Simulation summary

* reaction of adsorbed AlH3 with adsorbed CuI to form adsorbed AlH3I and an adsorbed copper atom on Al/Cu-terminated θ-CuAl2(101): rev-vdW-DF2 (remark: further bonds break past the saddle) Cu-I bond length in the transition state (breaking bond) 3.38 Å, Al-I separation at the saddle point for the nascent bond 4.53 Å, absolute value of the transition-state imaginary frequency, frozen slab 16 cm-1, net Bader charge of the adsorbate at the transition state -1.74 e, E_ZPE(TS) − E_ZPE(IS) -0.02 eV
* α-quartz SiO2, C_O-Cu_i complex, total magnetic moment 1 μB for q = 0 and 0 μB for q = -1, metastable configuration at q = -1: HISS + one-dimensional multiphonon theory with HSE06 coupling (remark: depends on where the coupling is taken; such values missed their lab check badly, and real capture can be far faster) direct NMP electron capture cross section, 300 K, charge state 0 1.7e-19 cm²
* monoclinic HfO2, Lu_Hf-Ti_Hf complex, charge +1, spin 1, about C1 symmetry, nucleus: Hf with 7 O at 2.03 to 2.21 Å, 4.46 Å from the atom with the most spin: HSE06 hybrid DFT (remark: hardly checked against measurements for such a metal; the isotropic part lacks core polarization) A_iso(¹⁷⁷Hf) -9.57 MHz, dipolar ¹⁷⁷Hf hyperfine coupling constant T (A∥ = a_iso + 2T) 0.57 MHz
* Si2H6 on the Si0.5Ge0.5(100) surface bearing OH on Si and H on Ge of every dimer in the alternate-side configuration, adsorbed without dissociation, 0.82/nm²: r²SCAN+rVV10 (remark: not checked against measurements; one random arrangement of the alloy; at best metastable, as a reacted form is lower in r2SCAN+rVV10) E_slab+ads − E_slab − E_ads,free -0.46 eV
* Ge dangling bond, two Ge and one Si backbonds, near the SiO2/Si0.25Ge0.75(001) interface with relaxed Si0.25Ge0.75, 0.5 Å into the Si0.25Ge0.75 from interface 2, total charge 0, reaction: Ge• + HF → Ge-F + H: r²SCAN + harmonic transition-state theory (remark: one path at one site in one model; a route with other bond changes is lower; only H's modes are counted; no tunnelling; not checked against measurements) factor by which the forward reaction is faster with hydrogen than with deuterium at 125 °C 8.0, factor by which the forward reaction is faster with hydrogen than with deuterium at 400 °C 3.3, deuterium kinetic isotope effect (kH/kD) for the backward reaction at 125 °C 1.4, deuterium kinetic isotope effect (kH/kD) for the backward reaction at 400 °C 1.4
* amorphous In-Ga-Zn-O (In:Ga:Zn = 3:2:1), O atom (bonded to 2 In and 1 Ga; to 2 In and 2 Ga without the defect; 2.90 Å from the defect) at an O vacancy holding one H (charge +1; as H on metal; the missing O was bonded to 1 In, 2 Ga and 1 Zn; nearest metals Ga at 1.9 Å, In at 2.4 Å, Zn at 2.5 Å, Ga at 2.6 Å and Ga at 3.5 Å): LAK on r²SCAN geometries (remark: such values missed their lab check; a learned potential made the glass) ¹⁷O quadrupolar coupling constant C_Q 1.66 MHz
* Sn(NMe2)4 adsorbed on hydroxylated wurtzite ZnO(10-10), with 3.0 terminal OH, 3.0 bridging OH and 3.0 H2O per nm², coverage 0.75 per nm², reacted: SnC8H25N4 (with H from the surface, on O): RPBE-D3//r²SCAN+rVV10 (remark: not checked against measurements; other products may be lower) reactive chemisorption energy, gas-phase reference (negative = exothermic) -1.33 eV
* alpha-GaN, Ca_Ga-Mn_Ga complex, charge +1, spin 1, about Cs symmetry, nucleus: Ga with 4 N at 1.92 to 2.03 Å, 3.2 Å from the atom with the most spin, mean of 2 alike: DD-PBE0 on HSE06 geometries (remark: the isotropic part lacks core polarization) isotropic hf interaction constant a of ⁶⁹Ga 26.0 MHz, dipolar hyperfine coupling T(⁶⁹Ga) (A∥ = A_iso + 2T) 2.05 MHz
* C adatom on the Ir(211) surface with an initial CO areal density of 9.1 nm⁻², simulation cell of 1.09 nm² in the surface plane: rev-vdW-DF2 net Bader charge of the adsorbate -0.60 e, ΔΦ_ads -0.06 eV, harmonic ν_max of the adsorbate 652 cm-1
* reaction Al(CH3CH(CH2)CH3)2(iPr-amd)* → Al(CH3CH(CH2)CH3)2* + iPr-amd* on Al/Cu-terminated η2-CuAl(001) (axes b < c < a), iPr-amd: N,N'-diisopropylacetamidinate: harmonic transition-state theory on r²SCAN+rVV10//rev-vdW-DF2 (remark: the same calculation in rev-vdW-DF2 missed its lab check on barriers; no saddle, as the path falls straight to the products) log10 of the site-normalized backward rate constant in s⁻¹ at unit coverages, 300 °C 5.2, log₁₀ of the surface reaction probability per collision from the gas phase at 300 °C 0.0
* SiF2–NH linkage (Si–N) in the cyclic silicon nitride cluster SiF2NH(SiH2NH)3 cleaved by HF together with H3O⁺ in aqueous solution, 1 M pre-complexed etchant, +3 explicit H2O, associative route: ωB97M-V/SMD//B3LYP-D4 (remark: this method missed its lab check; no saddle was found, so a constrained structure stands in for it) G(TS3, Si-N breaking) − ΣG(isolated reactants) at 25 °C -4.0 kJ mol⁻¹
* decomposition of ScCl3* to ScCl2* and Cl* on the Sc/Si-terminated (010) surface of ScSi indexed with c < a < b: optB88-vdW//rev-vdW-DF2 (remark: the same calculation in rev-vdW-DF2 missed its lab check) transition-state energy relative to the adsorbed reactant 0.76 eV, transition-state energy relative to the gas-phase reactant -3.37 eV